Calculated properties

With transition-state theory on optB88-vdW//r²SCAN+rVV10 (no better than guessing on published processes), we obtain for the initial uptake of bis(tert-butylimido)bis(dimethylamido)molybdenum after the inhibitor 3-hexyne (100 Pa; a layer with a one-molecule gap in each cell wherever it stays) on bare TiN(100) versus amorphous Al2O3 with 7.2 OH per nm² (precursor at 10 Pa) (remark: r2SCAN+rVV10 missed its lab check on sticking probabilities; first steps on ideal surfaces, not a film's selectivity; one patch of a glass that a learned potential made; the limits are for a further step that takes 1 s or no time; the slab has a lower form; this approach missed its lab check on selectivity; uptake on TiN(100) is rough) a lower-bound estimate of the decadic logarithm of the uptake-rate ratio of TiN(100) to Al$_2$O$_3$ at 150 °C of -17.0, a lower-bound estimate of the decadic logarithm of the uptake-rate ratio of TiN(100) to Al$_2$O$_3$ at 250 °C of -18.2, a lower-bound estimate of the decadic logarithm of the uptake-rate ratio of TiN(100) to Al$_2$O$_3$ at 350 °C of -18.8, an upper limit of the common logarithm of the ratio of the uptake rate on the (100) surface of TiN to that on Al$_2$O$_3$ at 150 °C of -14.6, an upper limit of the common logarithm of the ratio of the uptake rate on the (100) surface of TiN to that on Al$_2$O$_3$ at 250 °C of -14.0 and an upper limit of the common logarithm of the ratio of the uptake rate on the (100) surface of TiN to that on Al$_2$O$_3$ at 350 °C of -13.3.